Calculated properties

DFT-r2SCAN predicts that LaTiNO2 (space group #24) has an energy of formation of -3.05 eV/atom.